Computed values

We ran PET-OMAD-S (machine-learned potential) on In$_{4}$AuCu (P4/mmm, #123) and found that its Hill shear modulus is 21.52 GPa, its VRH-averaged elastic modulus E is 58.22 GPa, its highest Γ-point phonon frequency of the simulation cell is 164.7 cm⁻¹, its mixing energy relative to AuIn$_{2}$ and CuIn$_{2}$ in the Fm$\bar{3}$m structure is 5.075 meV per atom, its isotropic Poisson ratio (VRH) is 0.352 and its longitudinal acoustic velocity (polycrystalline average) is 3.219 km s⁻¹.